Calculated properties

| Compound | Symmetry | System | Method | Surface energy [J/m2] |
|---|---|---|---|---|
| monoclinic Ga6PAs5 | Cm, No. 8 | (010)-oriented surface, film thickness 18.2 Å | DFT (PBE) | 0.58 |